Formula & Symmetry & Case & Theory & Remark & Result \\
\hline
C on O's site with added F near the interface of amorphous SiO2 on amorphous InGaZnO4 (model 2) & - & 6.6 Å into the amorphous InGaZnO4 from interface 1 & HSE & one site in one model; includes a wider rearrangement of the stack; an unsure charge correction; not checked against measurements & reaction energy of passivation with F$_{2}$ as the atomic reservoir, E$_{F}$ at midgap of amorphous InGaZnO$_{4}$ (negative if exothermic) -2.05 eV; passivation reaction energy with HF as source and 1/2 H$_{2}$ as by-product, E$_{F}$ at mid-gap of amorphous InGaZnO$_{4}$ (negative if exothermic) 0.85 eV \\
the reaction AlI* → Al* + I* on Mo(321) & - & - & r²SCAN+rVV10//rev-vdW-DF2 & the same calculation in rev-vdW-DF2 missed its lab check & forward barrier E$_{a}$,fwd, referenced to the adsorbed reactant 0.09 eV; transition-state energy referenced to the vapor-phase reactant -4.60 eV \\
2H-MoTe2 & P63/mmc & Nb on Mo's site & DD-RSH-CAM & this method missed its lab check & maximum stable charge state 0.00 e; lowest stable charge state q -1 e \\
gaseous Ru(acac)3⁺ & - & triplet, cation of: tris(acetylacetonato)ruthenium & B2GP-PLYP-D3(BJ)//ωB97X-D3(BJ) & the singlet is spin-contaminated, so the true gap is probably about twice this & E(singlet) − E(triplet) 0.29 eV \\
fcc Cu Σ5 (670)/(9-20)[001] ATGB & - & - & RPBE & the same calculation in r2SCAN missed its lab check & grain boundary energy 0.865 J/m2 \\
amorphous Ga-Zn oxide (Ga:Zn = 1:2) & - & Zn atom (neighbours O at 1.84, 1.87 and 2.07 Å; nearest metal Zn at 2.81 Å; 2.16 Å from the defect) at an O vacancy (charge +1; the missing O was bonded to 1 Ga and 3 Zn; nearest metals Ga at 2.0 Å, Zn at 2.2 Å, Zn at 2.3 Å, Zn at 2.7 Å and Zn at 3.3 Å) & HSE06 on r²SCAN geometries & not checked against measurements; a learned potential made the glass; the isotropic part lacks core polarization; this form is never the stable one in HSE06 & ⁶⁷Zn isotropic hyperfine parameter A$_{iso}$ 4.9 MHz; zinc-67 principal hyperfine parameter A of smallest magnitude 1.7 MHz; ⁶⁷Zn hyperfine coupling A$_{yy}$ (intermediate-magnitude principal value) 4.4 MHz; principal ⁶⁷Zn hyperfine coupling constant of largest magnitude 8.7 MHz \\
Mg-doped wurtzite ZnO with Mg on 66.7% of cation sites & - & (0001) epitaxial film, -2% biaxial strain, alloy modeled by one Mg$_{32}$Zn$_{16}$O$_{48}$ SQS & GGA-PBEsol & not checked against measurements & a-axis length 3.202 Å; cell length c 5.238 Å \\
the reaction Ru(dmbd)(CO)3(g) + 6 (CH3)2NNH2(g) → Ru(s) + 6 CH3NCH2(g) + 6 HCN(g) + 3 CO(g) + 11 H2(g) & - & dmbd: 2,3-dimethylbutadiene & RPBE//rev-vdW-DF2 & this method missed its lab check, putting depositions too far uphill & electronic contribution to the reaction energy 11.60 eV; ΔG at 200 °C with each gas at 1 bar -4.71 eV; ΔG at 300 °C with each gas at 1 bar -7.42 eV; ΔG at 400 °C with each gas at 1 bar -10.16 eV \\
Si(100)-(2×1) with H-Si-Si-H surface dimers (one H per dimer atom) & - & reaction Si-H* + RuO4 → Si-(RuO4·H)*, A = 1.18 nm² per cell & optB88-vdW//r²SCAN+rVV10 & r2SCAN+rVV10 missed its lab check on barriers; a lower path may exist & ΔE$_{TS}$ (vs. separated reactants) -0.33 eV \\
bare Ru(0001) surface relative to amorphous Al$_{2}$O$_{3}$ with 7.2 OH nm⁻² & - & initial uptake of bis(ethylcyclopentadienyl)ruthenium after the inhibitor butanal (100 Pa; a full layer wherever it stays), precursor pressure at the surface 10 Pa & transition-state theory on optB88-vdW//r²SCAN+rVV10 (no better than guessing on published processes) & r2SCAN+rVV10 missed its lab check on sticking probabilities; first steps on ideal surfaces, not a film's selectivity; one patch of a glass that a learned potential made; the slab has a lower form; this approach missed its lab check on selectivity; uptake on Al2O3 is rough; uptake on Ru(0001) is rough & log10 uptake rate on Ru(0001) minus log10 uptake rate on Al$_{2}$O$_{3}$ at 250 °C 2.2; log10 uptake rate on Ru(0001) minus log10 uptake rate on Al$_{2}$O$_{3}$ at 350 °C 2.0 \\
beta-Si$_{3}$N$_{4}$ & - & Au$_\text{Si}$, charge +1, spin 1, about C1 symmetry, nucleus: Si with 4 N at 1.70 to 1.76 Å, 1.76 Å from the atom with the most spin & r²SCAN on HSE06 geometries & the isotropic part lacks core polarization & ²⁹Si isotropic hyperfine coupling constant 6.05 MHz; anisotropic ²⁹Si hyperfine constant b (A∥ = a + 2b) -0.19 MHz \\
reaction SiCl* → Cl* + Si* on Si-terminated hexagonal MoSi2(10-11) & - & - & r²SCAN+rVV10//rev-vdW-DF2 & not checked against measurements & ΔE$_{r}$ (each adsorbed species calculated separately) -0.31 eV \\
cubic C & Fd-3m & B$_\text{C}$, net charge -1 e & HSE & - & onsite force constant Φ$_{ii}$ of the boron atom along any direction 43.6 eV/Å² \\
V_O near the a-HfO$_{2}$/a-InGaZnO$_{4}$ interface & - & mixed Ga/Zn coordination (1 Ga, 2 Zn), 1.4 Å inside a-InGaZnO$_{4}$ from interface 1 & TASK & one site in one model; includes a wider rearrangement of the stack; the carrier is trapped on other atoms nearby; not converged with the cell's size; a lower structure may be missing; the same calculation in HSE06 missed its lab check & U_eff (q = +1) -0.84 eV \\
RuF3⁺ + NH2 + 2e⁻ channel in electron ionization of gas-phase RuF3(NH2) & - & - & B2GP-PLYP-D3(BJ)//ωB97X-D3(BJ) & not checked against measurements; a ground state's spin is unsure & 0 K thermochemical limit for the reaction 12.99 eV \\
In$_{2}$O$_{3}$ in the amorphous phase & - & O atom (bonded to 3 In; 3.28 Å from the defect) at an O vacancy (charge +2; the missing O was bonded to 4 In; nearest metals In at 2.2 Å, In at 2.3 Å, In at 2.3 Å, In at 2.7 Å and In at 3.6 Å) & LAK on r²SCAN geometries & such values missed their lab check; a learned potential made the glass; includes a lasting rearrangement of the glass & ¹⁷O NMR quadrupolar coupling parameter C_Q 4.44 MHz \\
amorphous SiO2 of ordinary density, built by bond switching & - & one He atom, at one cell's lowest site, centred 3.05 Å from the nearest atom of the undisturbed glass, closest contact He to O 3.06 Å, at rest & r²SCAN+rVV10 & the glass is a bond-switching model & He Bader charge -0.01 e; greatest distance moved by any atom of the glass 0.02 Å; glass-network distortion energy ΔE$_{dist}$ 0.00 eV \\
bare C54-TiSi2(001) & - & intact adsorbed NO, coverage 0.64 per nm² & r²SCAN on r²SCAN+rVV10 geometries & the thin slab distorts; the surface is metastable, as it has a lower form; at best metastable, as a reacted form is lower & work function after adsorption 4.02 eV \\
clean Si(001)-(2×1) with a single subsurface Ge dopant atom just under the site & - & reaction AsH3(g) → AsH2* + H* (dissociative adsorption) at the two atoms of one dimer (bare Si and bare Si), A = 2.36 nm² per surface cell & HSE06-D3(BJ)//r²SCAN+rVV10 & r2SCAN+rVV10 missed its lab check on barriers & transition-state energy relative to the adsorbed state 0.65 eV; relative energy of the transition state (zero = separated reactants) -0.57 eV; E$_{a}$,rev 2.05 eV \\
gas-phase dissociation BCl2(acac) → BCl2 + acac & - & acac: acetylacetonato & r²SCAN-D4//ωB97X-D3(BJ) & not checked against measurements & BDE at 0 K 5.49 eV \\
anatase-phase TiO$_{2}$ in which 1 Ba and 2 Ta replace Ti atoms in a cell of 16 formula units & - & most favorable arrangement found, no external stress & HSE06 on r²SCAN+rVV10 geometries & the same calculation in r2SCAN+rVV10 missed its lab check; the rutile cell is partly reconstructed; the rutile cell can't hold a distortion that may lower it; these methods wrongly put other TiO2 phases below rutile & ΔE$_{tot}$ w.r.t. the rutile-type phase -148.6 meV per formula unit \\
polar orthorhombic (Pca21) ZrO2 with Mn on 3.12% of the cation sites and compensating vacancies on 1.56% of the O sites & - & stress-free, one quasi-random Zr31MnO63 cell & r²SCAN+rVV10 & - & effective coordination number of Mn 5.6; mean bond length of manganese atoms 2.163 Å; effective coordination number of Zr 6.7; mean bond length of zirconium atoms 2.143 Å; effective coordination number of O 3.4; mean bond length of oxygen atoms 2.143 Å \\
Ta at the Σ5 (001) twist grain boundary in fcc Rh & - & solute concentration at the boundary of 1 atom/0.72 nm² & RPBE & only its sign in r2SCAN was checked against measurements & effect of solute on work of separation, per solute atom, Rice-Wang (positive = cohesion-enhancing, negative = embrittling), ground-state solute site on either fracture surface -0.21 eV \\
CH$_{2}$CCHC(CH$_{2}$)OH on the Si-terminated PtSi(011) surface (axes b < a < c) & - & - & rev-vdW-DF2 & this method missed its lab check & binding energy to the surface (negative if bound) -3.01 eV; energy of formation from CH$_{4}$(g), H$_{2}$O(g) and H$_{2}$(g) 4.75 eV \\